Calculated properties

r²SCAN run on CaZnSn (P6_3mc, no. 186) finished: mass per unit volume = 5.26 g/cm^3, formation energy ΔEcp relative to the most competing phases = -56 meV/atom, atomisation energy per atom = 2.85 eV per atom, density of states at the Fermi level = 0.08 per eV per atom